DFT results

| Crystal | Symmetry | Case | Method | Result | lab value |
|---|---|---|---|---|---|
| rhombohedral Ca4Mg3Zn8Os(CO3)16 | R-3 | ISPIN = 1 | r2SCAN | density 3.96 g cm⁻³; cohesive energy of the solid 5.49 eV/atom | - |
| Li14Pt5B10C10 | P-3m1 | no spin | r²SCAN+D4 | density 6.07 g cm⁻³; DOS(E_F) 0.141 per eV per atom | - |
| orthorhombic nickel thorium nitride NiTh2N3 | Immm | - | r2SCAN | density 10.98 g cm⁻³; energy relative to the most stable decomposition products 6 meV atom⁻¹; cohesive energy of the solid 6.59 eV/atom; DOS(E_F) 0.23 per eV per atom | - |
| monoclinic Ag8Hg3HfSn3TcTe8Se8 | C2 | - | r²SCAN+rVV10 | density 6.52 g cm⁻³; energy relative to the most stable decomposition products 167 meV atom⁻¹; cohesive energy of the solid 3.10 eV/atom | - |
| tetragonal zirconium iridium tin antimonide ZrIr2SnSb2 | P-4m2 | - | r²SCAN+rVV10 | density 10.89 g cm⁻³; energy relative to the most stable decomposition products 85 meV atom⁻¹; cohesive energy of the solid 5.68 eV/atom; DOS(E_F) 0.24 per eV per atom | - |
| monoclinic intermetallic Rh3Bi4 | C2/m | - | r2SCAN | density 11.68 g cm⁻³; energy relative to the most stable decomposition products 31 meV atom⁻¹; cohesive energy of the solid 3.81 eV/atom; DOS(E_F) 0.48 per eV per atom | - |
| orthorhombic promethium chromium oxide PmCrO3 | Pnma | - | r2SCAN | density 7.15 g cm⁻³; energy relative to the most stable decomposition products -105 meV atom⁻¹ | - |
| monoclinic Ta6Ru6AsTe23 | Cm | - | r2SCAN | density 7.97 g cm⁻³; energy relative to the most stable decomposition products 19 meV atom⁻¹; cohesive energy of the solid 4.30 eV/atom; DOS(E_F) 0.19 per eV per atom | - |
| monoclinic tantalum vanadium oxide Ta12VO33 | C2 | - | r2SCAN | density 7.24 g cm⁻³; energy relative to the most stable decomposition products 25 meV atom⁻¹; cohesive energy of the solid 7.22 eV/atom; DOS(E_F) 0.18 per eV per atom | - |
| tetragonal cesium beryllium niobium selenide CsBeNbSe4 | I-4 | - | r2SCAN | density 4.17 g cm⁻³; energy relative to the most stable decomposition products 35 meV atom⁻¹; cohesive energy of the solid 4.07 eV/atom | - |
| hexagonal titanium sulfide Ti3S4 | P6_3/m | - | r2SCAN | density 3.41 g cm⁻³; energy relative to the most stable decomposition products -19 meV atom⁻¹; cohesive energy of the solid 5.34 eV/atom; DOS(E_F) 0.27 per eV per atom | Ti3S4 (R-3m): density 3.82 g/cm³ (X-ray density, X-ray powder diffraction) |
| orthorhombic tellurium dioxide | Pbcn | - | r²SCAN+rVV10 | density 5.25 g cm⁻³; energy relative to the most stable decomposition products 113 meV atom⁻¹; cohesive energy of the solid 3.74 eV/atom | TeO2 (P41212): cohesive energy 241.8 kcal/mol; TeO2 (paratellurite, P41212): density 6 g/cm³ (293 K) |